First-principles data

Formula, Symmetry, System, Functional, Work function [eV]
La3Pb7, Cmmm, "(100) surface, 9.5 Å film", DFT-PBE, 3.48
LaCo₂Ge₂ (100), I4/mmm, 6.0 Å film, DFT-PBEsol, 3.86